{"compound": "m-hafnium oxide", "system": "Nb–Al defect pair (Nb_{Hf}–Al_{Hf}), charge +1, spin 1/2, about C1 symmetry, nucleus: O with 1 Al at 2.07 Å and 2 Hf at 2.28 to 2.32 Å, with the most spin", "method": "r²SCAN on HSE06 geometries", "remark": "a lower, rearranged state exists", "CQ(¹⁷O) [MHz]": -12.4, "integrated spin magnetization in the atom's Voronoi volume [electrons]": 0.775}
{"compound": "rutile tin dioxide", "system": "In–In defect pair (In_{Sn}–In_{Sn}), charge 0, spin 1, about Cs symmetry, nucleus: O with 2 Sn at 2.16 to 2.18 Å and 1 In at 2.30 Å, 3.33 Å from the atom with the most spin", "method": "r²SCAN on HSE06 geometries", "CQ(¹⁷O) [MHz]": -9.84, "integrated spin magnetization in the atom's Voronoi volume [electrons]": 0.724}
{"compound": "HZO", "space_group": "No. 7", "system": "W–Mg defect pair (W_{Hf}–Mg_{Hf}), polar orthorhombic phase, Hf and Zr in alternate (001) planes, charge -2, spin 1, about C1 symmetry, nucleus: O with 1 W at 2.09 Å, 2 Zr at 2.16 to 2.25 Å and 1 Hf at 2.24 Å, 2.09 Å from the atom with the most spin", "method": "r²SCAN on HSE06 geometries", "remark": "the sign means little, as η is near 1", "CQ(¹⁷O) [MHz]": 1.50}
{"compound": "sapphire (alumina)", "system": "Pt on the Al site, charge +2, spin 1/2, about C1 symmetry, nucleus: O with 3 Al at 1.92 to 2.11 Å and 1 Pt at 1.95 Å, 1.95 Å from the atom with the most spin", "method": "r²SCAN on HSE06 geometries", "CQ(¹⁷O) [MHz]": -5.61, "integrated spin magnetization in the atom's Voronoi volume [electrons]": 0.047}
{"compound": "C-type yttrium oxide", "system": "Al on the Y site, charge -1, spin 1/2, on the Y site with 6 O at a mean 2.28 Å, about C1 symmetry, nucleus: O with 4 Y at 2.21 to 2.37 Å, 2.37 Å from the atom with the most spin", "method": "r²SCAN on HSE06 geometries", "CQ(¹⁷O) [MHz]": -0.90, "integrated spin magnetization in the atom's Voronoi volume [electrons]": 0.054}
{"compound": "monoclinic zirconia", "system": "Si–Al defect pair (Si_{Zr}–Al_{Zr}), charge 0, spin 1/2, about C1 symmetry, nucleus: O with 4 Zr at 2.14 to 2.36 Å, 2.51 Å from the atom with the most spin", "method": "r²SCAN on HSE06 geometries", "remark": "a lower, rearranged state exists", "CQ(¹⁷O) [MHz]": -0.88, "integrated spin magnetization in the atom's Voronoi volume [electrons]": 0.043}
{"compound": "rutile germanium dioxide", "system": "Zn on the Ge site, charge +1, spin 3/2, about C2h symmetry, nucleus: O with 3 Ge at 1.89 to 1.90 Å, 2.62 Å from the atom with the most spin, mean of 4 alike", "method": "r²SCAN on HSE06 geometries", "CQ(¹⁷O) [MHz]": 7.04, "integrated spin magnetization in the atom's Voronoi volume [electrons]": 0.047}
{"compound": "β-gallium oxide", "space_group": "No. 12", "system": "Sn–C defect pair (Sn_{Ga}–C_{O}), charge 0, spin 1/2, on the Ga site with 6 O at a mean 2.00 Å and the O site with 3 Ga at a mean 1.87 Å, about Cs symmetry, nucleus: O with 3 Ga at 1.84 to 1.96 Å, 2.75 Å from the atom with the most spin", "method": "r²SCAN on HSE06 geometries", "remark": "this charge is never the stable one", "CQ(¹⁷O) [MHz]": 6.21, "integrated spin magnetization in the atom's Voronoi volume [electrons]": 0.054}
{"compound": "alpha-quartz silica", "system": "Hf–Hf defect pair (Hf_{Si}–Hf_{Si}), charge -1, spin 1/2, about C1 symmetry, nucleus: O with 2 Hf at 1.93 to 1.97 Å, 1.97 Å from the atom with the most spin", "method": "DD-PBE0 on HSE06 geometries", "remark": "the sign means little, as η is near 1", "CQ(¹⁷O) [MHz]": 1.25}
{"compound": "zircon-type ZrSiO₄", "system": "N–F defect pair (N_{O}–F_{O}), charge -1, spin 1/2, about Cs symmetry, nucleus: O with 1 Si at 1.61 Å and 2 Zr at 2.15 to 2.18 Å, 2.15 Å from the atom with the most spin", "method": "r²SCAN on HSE06 geometries", "remark": "this charge is never the stable one; the sign means little, as η is near 1", "CQ(¹⁷O) [MHz]": -2.62}
{"compound": "magnesium oxide", "system": "vacancy–Ti defect pair (V_{Mg}–Ti_{Mg}), charge +1, spin 1/2, about Cs symmetry, nucleus: O with 5 Mg at 2.12 to 2.23 Å, with the most spin", "method": "r²SCAN on HSE06 geometries", "remark": "HSE06, which gave the structure, may spread the hole too far", "CQ(¹⁷O) [MHz]": -10.8, "integrated spin magnetization in the atom's Voronoi volume [electrons]": 0.595}
{"compound": "sinoite (disilicon dinitride oxide)", "system": "N–C defect pair (N_{O}–C_{N}), charge -1, spin 1/2, about C1 symmetry, nucleus: O with 2 Si at 1.62 to 1.63 Å, 2.81 Å from the atom with the most spin", "method": "r²SCAN on HSE06 geometries", "CQ(¹⁷O) [MHz]": -4.81, "integrated spin magnetization in the atom's Voronoi volume [electrons]": 0.022}
{"compound": "zircon-type hafnium silicate", "system": "Y–N defect pair (Y_{Hf}–N_{O}), charge 0, spin 1, about Cs symmetry, nucleus: O with 1 Si at 1.62 Å, 1 Hf at 2.18 Å and 1 Y at 2.25 Å, 2.67 Å from the atom with the most spin", "method": "r²SCAN on HSE06 geometries", "CQ(¹⁷O) [MHz]": -2.91, "integrated spin magnetization in the atom's Voronoi volume [electrons]": 0.021}
{"compound": "silicon", "system": "O–Te defect pair (Oᵢ–Te_{Si}), charge +1, spin 1/2, about Cs symmetry, nucleus: O with 2 Si at 1.60 to 1.63 Å, part of the defect, 4.02 Å from the atom with the most spin", "method": "r²SCAN on HSE06 geometries", "remark": "probably depends on the cell's size", "CQ(¹⁷O) [MHz]": -5.03, "integrated spin magnetization in the atom's Voronoi volume [electrons]": 0.005}